First-principles data

* TaSnS3Se, atomically thin sheet, biaxially strained in plane by +1%: DFT-PBEsol workfunction 5.39 eV
* AsNbS4, atomically thin sheet: RPBE+SOC (remark: doubtful) workfunction 5.68 eV
* NbSSe, atomically thin sheet, biaxially strained in plane by +1%: DFT-r2SCAN (remark: doubtful) workfunction 6.01 eV
* RuOCl2, atomically thin sheet, biaxially strained in plane by -1%: DFT-PBEsol workfunction 5.69 eV
* TaSe2, atomically thin sheet: DFT-PBE workfunction 5.37 eV
* MoSnSSe3, atomically thin sheet: DFT-PBEsol (remark: doubtful) workfunction 5.20 eV
* V3Se4, atomically thin sheet: DFT-PBEsol workfunction 4.99 eV
* V2MoS6, atomically thin sheet, same cell size and shape as W2MoS6: DFT-PBEsol workfunction 5.89 eV
* CrBi2S2Te2, atomically thin sheet: DFT-PBEsol (remark: doubtful) workfunction 4.07 eV
* NbO2, sheet, +0.8% uniaxial strain along a shortest lattice vector: rev-vdW-DF2 (remark: doubtful: the cells may differ in a second way, such as a distortion that only some of them made, so their differences needn't come from the stated change) workfunction 7.68 eV
* Zr2VWSe8, sheet, +3.6% biaxial strain in its plane: DFT-PBEsol (remark: not the ground state) workfunction 5.25 eV
* HfZrNbSe6, atomically thin sheet: DFT (LDA) workfunction 5.41 eV
* SnSeTe, atomically thin sheet, same cell size and shape as MoSeTe: DFT-PBEsol (remark: doubtful) workfunction 5.48 eV
* FeS, atomically thin sheet: WC workfunction 4.88 eV
* MoPtS4, atomically thin sheet: DFT-r2SCAN workfunction 5.36 eV
* MoZrSe4, atomically thin sheet: PW91 workfunction 5.68 eV
* NbMoS4, sheet, +1.5% uniaxial strain in its plane, at right angles to a shortest lattice vector, other dimensions held: PW91 workfunction 6.06 eV
* VSSe, atomically thin sheet: MS2 (remark: doubtful) workfunction 5.01 eV
* TiSnSe4, atomically thin sheet: rSCAN workfunction 5.90 eV
* CoC2N2S2, atomically thin sheet: DFT-PBE workfunction 4.72 eV
* MoReTe4, atomically thin sheet: DFT (LDA) workfunction 4.63 eV
* SrSbSe2H, sheet: DFT-PBEsol workfunction 4.84 eV
* Nb2CS2, atomically thin sheet, uniaxial Δa/a0 = +1%, with a the shortest lattice vector: DFT-PBEsol workfunction 5.58 eV
* NiO, atomically thin sheet: DFT-PBEsol workfunction 4.95 eV